- Ba2CoMoO6 in Fm-3m: r2SCAN ρ 6.62 g/cm³, cohesive energy 5.66 eV/atom
- Li<sub>2</sub>MnF<sub>4</sub> in Aea2: r²SCAN+U ρ 2.89 g/cm³, decomposition energy (negative if stable) 52 meV atom⁻¹